Calculated properties

crystal & symmetry & system & functional & remark & result \\
\hline
4H-SiC & P63mc & F on C's site next to a vacancy of Si, 4H polytype, charge +1, spin 1, on the hexagonal site of Si and the quasi-cubic site of C, about Cs symmetry, nucleus: Si with 4 C at 1.83 to 1.90 Å, 1.83 Å from the atom with the most spin, mean of 2 alike, the higher in isotropic coupling's size of 2 such & r²SCAN on HSE06 geometries & - & net spin within the atom's Voronoi cell 0.008 electrons \\
aqueous oxidation of the Si-Si bond of SiF-Si under the dimer of a nine-atom cage cut from Si(100) and capped with H (a cluster model of silicon) by HO2⁻ & - & microsolvated by 3 additional H2O, c(etchant) = 1 mol/L, oxidation in multiple steps & ωB97M-V/SMD//B3LYP-D4 & this method missed its lab check & Gibbs free energy barrier at 25 °C (largest rise from the reactants or any preceding minimum) 21.0 kJ mol⁻¹; log10 of the Eyring rate constant per bond (s⁻¹) at 25 °C and 1 M etchant 9.1; log10 of the bimolecular Eyring rate constant per bond (L mol⁻¹ s⁻¹, 25 °C, dilute limit) 9.1 \\
gas-phase reaction AlMe2(OtBu) → AlMe2 + OtBu & - & - & ωB97M-V//PBE0-D3(BJ) & not checked against measurements & bond dissociation energy at 298 K (as an enthalpy) 499.8 kJ mol⁻¹; Gibbs free energy of reaction at 298 K and 1 bar 448 kJ mol⁻¹; Gibbs free energy of reaction at 500 K and 1 bar 411 kJ mol⁻¹; Gibbs free energy of reaction at 700 K and 1 bar 373 kJ mol⁻¹ \\
GaN(0001), with three Cl for every four top Ga atoms & - & etch step *GaCl + *N + HF(g) + HF(g) → *GaCl-F + *N-H + HF(g) (HF splitting its H-F bond over GaCl and N, with a second HF as the proton's relay), at a site where one N atom starts bonded to Ga at 1.93, Ga at 1.94, Ga at 1.95, Ga at 1.98 Å, 1.05 nm² cell & ωB97M-V//r²SCAN+rVV10 & not checked against measurements; a higher saddle may lie on the way; other bonds change too; the polar slab has an unscreened field; the product isn't quite the equation's; the saddle covers only a later part of the step; the saddle covers only part of the step & reverse activation barrier relative to an intermediate 0.84 eV \\
amorphous indium gallium zinc oxide with an atomic ratio of In:Ga:Zn = 1:3:6 & - & O atom (neighbours Ga at 1.81 Å (which has 3 O), Ga at 1.86 Å (5 O), Zn at 2.00 Å (4 O); 3.15 Å from the defect) at an O vacancy (charge +1; the missing O was bonded to 2 Ga and 1 Zn; nearest metals Ga at 1.6 Å, Ga at 1.8 Å, Zn at 2.5 Å, Ga at 3.4 Å and Zn at 3.5 Å) & HSE06 on r²SCAN geometries & not checked against measurements; a learned potential made the glass; this form is never the stable one in HSE06 & ¹⁷O a$_{iso}$ -15.6 MHz; oxygen-17 principal hyperfine parameter A of smallest magnitude -3.1 MHz; principal ¹⁷O hyperfine coupling constant of intermediate magnitude -3.4 MHz; ¹⁷O hyperfine tensor eigenvalue of greatest magnitude -40.2 MHz \\
Mo3Al & Pm-3n & randomly placed Al atoms on Mo sites, 3.1 per 100 lattice sites, or 4% of the Mo sites, atoms at rest, averaged over directions & PBEsol + Kubo-Greenwood & not checked against measurements & residual (zero-temperature) resistivity 105 micro-ohm cm; residual resistivity per unit defect concentration 34 μΩ cm per % of sites \\
Ga-Zn-O in the amorphous phase (Ga:Zn at. ratio 1:2) & - & O atom (bonded to 1 Ga and 2 Zn at 1.82 to 1.93 Å), quenched structure 2, no defects & HSE06 on r²SCAN geometries & such values missed their lab check; a learned potential made the glass; the sign means little, as η is near 1 & ¹⁷O C_Q 4.63 MHz \\
(110)-oriented silicon with hydrogen surface termination outside the reaction site & - & band of the wag of SiH2 bonded to two Si (one mode per cell) at the reacting site after the step Si2H6(g) → Si2H5* + H* (at two bonded surface atoms (bare Si and bare Si)), 1.3 nm² supercell & DFT-PBEsol & not checked against measurements; the product may have lower forms; rough, from few k-points & total in-plane IR intensity per cell (both components added) 260 km/mol \\
SiH(ads) → H(ads) + Si(ads) over Mo(110) at 7.1 nm⁻² SiCl precoverage & - & 1.12 nm² surface supercell & RPBE//rev-vdW-DF2 & not checked against measurements & energy change of the surface reaction, each species adsorbed on its own 0.78 eV \\
SiH2(NEt2)2 adsorbed on bare monoclinic HfO2(-111) & - & coverage 0.57 per nm², intact & r²SCAN+rVV10 & - & min. d(N–Hf), adsorbate N to surface Hf 2.46 Å; min. d(H–Hf), adsorbate H to surface Hf 2.08 Å; min. d(Si–O), adsorbate Si to surface O 1.72 Å; largest Δr(Si–N) upon adsorption 0.124 Å; largest Δr(Si–H) upon adsorption 0.107 Å; largest Δr(C–N) upon adsorption 0.046 Å \\
an α-In2Se3-type monolayer of In2S3 & - & at +1% biaxial strain, uniform polarization reversal at fixed lattice, starting with the fourfold metal below and sixfold above, s is the path length over all atoms & r²SCAN+rVV10 & not checked against measurements & change in electrostatic potential from the vacuum below to the vacuum above at s = 0.3 Å along the path -1.60 V; change in electrostatic potential from the vacuum below to the vacuum above at s = 0.6 Å along the path -1.54 V; change in electrostatic potential from the vacuum below to the vacuum above at s = 0.91 Å along the path -1.40 V; change in electrostatic potential from the vacuum below to the vacuum above at s = 1.24 Å along the path -1.21 V; change in electrostatic potential from the vacuum below to the vacuum above at s = 1.52 Å along the path -0.98 V; change in electrostatic potential from the vacuum below to the vacuum above at s = 1.83 Å along the path -0.70 V \\
an O vacancy with added N near the interface of amorphous Al2O3 on amorphous SiO2 & - & 1.2 Å into the amorphous Al2O3 from interface 1 & DFT-r2SCAN & one site in one model; a nearby site is lower; a lower state of another sort isn't counted; includes a wider rearrangement of the stack; a lower structure may be missing; not checked against measurements & passivation reaction energy referenced to N$_2$ molecules, with the Fermi level at mid-gap of amorphous Al$_2$O$_3$ (negative = exothermic) -1.10 eV; ΔE of the reaction defect + NH$_3$ → passivated defect + 3/2 H$_2$ at E$_F$ = midgap of amorphous Al$_2$O$_3$ (ΔE < 0 exothermic) -0.11 eV \\
GaAl7N8 & Cm & Er on Ga's site, an ordered alloy & DD-RSH-CAM & - & E$_{ZPL}$ (electron capture, initial charge +1) 5.31 eV; Franck–Condon shift for electron capture at charge +1 0.83 eV; average phonon energy for electron capture in charge state +1 71 meV; lower bound to the Huang-Rhys S factor for electron capture at a centre in charge state +1 11.7; classical electron capture barrier ΔE$_b$ (initial charge +1) 6.07 eV; luminescence peak if a centre of charge +1 captures an electron radiatively 4.48 eV \\
Si(OH)$_3$–OSiH$_3$ + H2O (aqueous Si–O cleavage assisted by H$_2$SO$_4$, SiO$_2$ cluster model) & - & 1 M pre-complexed etchant, +3 explicit H2O, associative route & ωB97M-V/C-PCM//B3LYP-D4 & this method missed its lab check; the change with temperature is unreliable & common logarithm of the transition-state theory (TST) rate per bond per second with 1 molar pre-associated etchant at 80 °C 1.0; common logarithm of the transition-state theory (TST) rate per bond per second with 1 molar pre-associated etchant at 160 °C 1.4 \\
V_O with added H near the a-HfO$_2$/a-InGaZnO$_4$ interface & - & in the amorphous InGaZnO$_4$, 1.0 Å away from interface 1 & DFT-HSE06 & one site in one model; not checked against measurements & energy gain on capture of a free H atom (positive if bound) without change of the charge state 0 1.69 eV \\
an isolated pair of neutral Al and Sc atoms & - & lowest electronic state found, positive if the Sc end is positive & scalar-relativistic r²SCAN & - & dipole moment with the atoms 0.15 Å apart -1.76 D; dipole moment with the atoms 0.2 Å apart -1.68 D; dipole moment with the atoms 0.25 Å apart -1.57 D; dipole moment with the atoms 0.3 Å apart 5.01 D; dipole moment with the atoms 0.35 Å apart 1.67 D; dipole moment with the atoms 0.4 Å apart 1.96 D \\